Au at the Σ13 symmetric tilt grain boundary of bcc Mo with boundary plane (510) and tilt axis [001], solute on the Mo site 3.0 Å away from the interface plane, boundary area of 0.76 nm² per solute atom by r²SCAN (remark: this method missed its lab check) → energy of the segregated solute minus that of the solute on a substitutional site in bulk Mo -0.27 eV
Ga at the coincidence interface of Mo(110) with N-terminated TiN(111), one solute atom per 0.98 nm², matched at 14:13 surface cells, rotated by 0.8°, TiN strained by 0.2% and -2.7% by GGA-PBEsol (remark: not checked against measurements; an idealized interface, with no sites tried inside the TiN) → segregation energy at the most stable site, relative to a substitutional site in bulk Mo (negative = favorable segregation) -0.23 eV